## Ba6Ru3O14 (P3)
r2SCAN results
Ba 5p orbital occupancy per atom: 5.8
centroid of the occupied Ba 5p PDOS (EF = 0): -12.29 eV
Ru 4d orbital occupancy per atom: 5.6
centroid of the occupied Ru 4d PDOS (EF = 0): -5.42 eV
O 2p orbital occupancy per atom: 4.9
centroid of the occupied O 2p PDOS (EF = 0): -3.84 eV

## BaCrP2O7 (P-1)
r2SCAN+U results
absolute value of the nuclear quadrupole coupling constant of chromium: 5.92 MHz
highest-frequency Cr NQR line: 3.07 MHz